CoSi₂ [Fm-3m], freestanding 0.75-nm-thick (110)-oriented thin film, thickness: 4 atomic layers, top-side adsorbate: ordered F at 5 atoms/nm², temperature: 300 K, transport direction: [1-10]; RPBE on rescaled r2SCAN geometries (remark: not checked against measurements); conductivity relative to bulk at the same constant relaxation time: 0.353